Computed values

formula  case  method  energy of mixing from TiWS2Se2 and SnWS2Se2 as such sheets [meV/atom]
TiSnW2S4Se4  sheet  PET-MAD-S 1.6 (machine-learned potential)  13.56